Computed values

Mn₂TiSn (Fm3̄m) was studied in r²SCAN, where its density ρ equals 7.07 g/cm^3, its energy relative to the most stable decomposition products equals -36 meV per atom, its cohesive energy per atom equals 3.83 eV per atom and its N(E_F) equals 0.64 per eV per atom. WSi₂ (Pnma) was studied in r²SCAN, where its density ρ equals 9.42 g/cm^3, its energy relative to the most stable decomposition products equals -101 meV per atom, its cohesive energy per atom equals 6.08 eV per atom and its N(E_F) equals 0.08 per eV per atom. In the lab, WSi2 (I4/mmm) shows a density of 9.86 g/cm³. Pd₅As₃ (P2₁/m) was studied in r²SCAN+rVV10, where its density ρ equals 9.82 g/cm^3, its energy relative to the most stable decomposition products equals 41 meV per atom, its cohesive energy per atom equals 4.27 eV per atom and its N(E_F) equals 0.38 per eV per atom. Fe₃Co (P4/mmm) was studied in r²SCAN, where its density ρ equals 8.21 g/cm^3, its energy relative to the most stable decomposition products equals 5 meV per atom, its cohesive energy per atom equals 4.81 eV per atom and its N(E_F) equals 0.31 per eV per atom.